Relaxed structures from a DFT study of Mo substituting for Si at the Σ5 (310)[001] symmetric tilt grain boundary in fluorite CoSi2

They can include metastable forms and reference structures, such as a clean host or a free molecule. Learned potentials proposed many of the starting structures, and made any amorphous part.

A slab (58 Co and 116 Si atoms, net moment 0.9 μB), relaxed in r2SCAN with the first 30 atoms held:
174
Lattice="10.6311 0 0 0 8.4046 0 0 0 37.41" pbc="T T F"
Co 8.067 4.074 16.045
Si 1.344 8.139 16.164
Si 9.346 8.125 16.172
Si 1.404 2.187 16.713
Si 9.239 2.201 16.705
Co 5.44 6.574 16.734
Si 6.723 2.365 16.77
Si 3.931 2.54 16.78
Co 0.066 6.302 16.896
Co 10.599 3.744 17.556
Si 6.369 4.648 17.812
Co 4.032 4.795 17.834
Si 8.862 5.316 17.937
Co 2.718 0.79 18.036
Si 1.79 5.16 17.973
Si 3.649 7.077 18.015
Si 7.239 7.159 17.986
Co 8.003 0.861 18.071
Si 0.05 6.97 18.975
Si 9.291 2.719 19.149
Si 6.713 2.516 19.182
Si 1.285 2.681 19.154
Si 3.923 2.696 19.159
Co 5.461 6.512 19.225
Co 7.825 4.416 19.842
Si 6.624 0.042 19.986
Si 4.031 0.055 19.976
Si 9.226 0.244 19.969
Si 1.411 0.268 19.961
Co 2.617 4.339 19.97
Si 0.002 1.379 6.416
Si 2.619 1.765 6.599
Co 4.962 1.564 6.838
Si 9.428 5.724 6.793
Si 3.903 5.627 6.873
Si 1.242 5.657 6.875
Co 2.645 3.943 7.529
Si 9.294 8.057 7.524
Si 6.46 0.008 7.646
Co 7.972 4.13 7.559
Si 1.337 8.069 7.62
Si 3.932 8.169 7.567
Si 6.582 2.46 8.318
Co 5.304 6.576 8.302
Si 9.269 2.484 8.363
Si 1.198 2.409 8.496
Si 4.048 2.479 8.604
Co 0.037 6.551 8.63
Co 7.996 0.726 9.097
Co 2.643 0.743 9.15
Si 6.643 4.929 9.224
Si 1.388 4.865 9.29
Si 3.996 4.902 9.273
Si 9.234 4.919 9.254
Si 6.64 7.448 10.036
Co 10.582 3.259 10.095
Si 4.01 7.444 10.068
Si 9.273 7.487 10.122
Co 5.35 3.266 10.175
Si 1.378 7.469 10.162
Si 3.987 1.545 10.938
Si 1.322 1.563 10.925
Si 6.679 1.558 10.887
Si 9.28 1.553 10.898
Co 2.709 5.77 10.943
Co 7.934 5.799 10.938
Co 5.331 8.278 11.742
Si 1.341 4.075 11.769
Si 4 4.082 11.828
Si 6.651 4.109 11.814
Si 9.262 4.087 11.762
Co 0.009 8.3 11.787
Co 2.659 2.37 12.599
Co 7.969 2.389 12.607
Si 1.349 6.598 12.634
Si 9.297 6.614 12.618
Si 4.003 6.606 12.671
Si 6.65 6.616 12.667
Si 9.295 0.72 13.425
Co 10.611 4.903 13.416
Si 1.36 0.686 13.462
Si 4.018 0.723 13.472
Si 6.627 0.731 13.457
Co 5.315 4.918 13.532
Si 1.275 3.176 14.245
Si 9.322 3.195 14.276
Si 3.924 3.255 14.293
Si 6.689 3.255 14.304
Co 8.016 7.49 14.348
Co 2.678 7.459 14.366
Si 6.733 5.727 15.095
Si 9.32 5.749 15.106
Si 1.324 5.763 15.054
Co 10.622 1.397 15.155
Co 5.31 1.635 15.22
Si 3.949 5.673 15.251
Si 6.649 8.331 15.944
Co 2.457 4.045 15.96
Si 4.025 8.332 15.981
Co 5.304 1.787 20.725
Co 10.595 1.865 20.807
Si 1.345 6.005 20.829
Si 9.25 6.01 20.795
Si 3.965 5.98 20.884
Si 6.669 6.015 21.016
Si 9.227 3.544 21.624
Co 2.646 7.728 21.642
Si 1.323 3.528 21.663
Si 3.978 3.488 21.667
Si 6.601 3.497 21.661
Co 7.989 7.735 21.68
Si 1.308 1.006 22.491
Si 3.986 0.997 22.503
Si 6.615 0.992 22.507
Si 9.289 1.024 22.506
Co 10.589 5.201 22.464
Co 5.291 5.16 22.573
Co 2.651 2.678 23.333
Co 7.936 2.687 23.325
Si 1.315 6.871 23.334
Si 3.964 6.876 23.353
Si 6.627 6.883 23.381
Si 9.283 6.876 23.364
Co 5.3 0.159 24.2
Co 10.612 0.16 24.155
Si 3.964 4.332 24.232
Si 6.619 4.334 24.242
Si 1.298 4.362 24.17
Si 9.282 4.355 24.175
Si 1.296 1.848 24.987
Si 3.982 1.85 25.026
Si 6.623 1.846 25.046
Si 9.27 1.841 25.015
Co 2.643 6.026 25.044
Co 7.946 6.026 25.042
Si 1.345 7.753 25.802
Si 9.246 7.754 25.818
Co 10.609 3.514 25.876
Si 3.974 7.716 25.883
Si 6.611 7.705 25.901
Co 5.294 3.525 25.957
Co 2.625 1.02 26.669
Co 7.943 1.003 26.73
Si 1.29 5.224 26.705
Si 9.298 5.215 26.695
Si 3.896 5.171 26.764
Si 6.69 5.171 26.758
Co 10.629 6.997 27.43
Si 1.283 2.664 27.553
Si 3.919 2.685 27.584
Si 6.643 2.698 27.632
Si 9.313 2.652 27.558
Co 5.279 6.808 27.594
Si 3.974 0.189 28.336
Si 6.64 0.093 28.389
Si 1.287 0.226 28.387
Si 9.261 0.199 28.462
Co 2.491 4.374 28.502
Co 8.101 4.371 28.467
Si 9.404 6.171 29.051
Co 5.295 1.781 29.233
Si 6.536 5.91 29.234
Si 3.883 6.058 29.25
Si 1.275 6.182 29.178
Co 0.003 1.871 29.332
Si 4.117 3.561 29.973
Co 10.579 4.379 30.04
Co 2.649 7.815 29.986
Si 8.785 2.91 30.136
Co 7.913 7.551 30.085
Si 1.788 2.938 30.161
Co 6.544 3.583 30.235
Si 6.987 1.187 30.612
Si 8.229 5.234 30.911
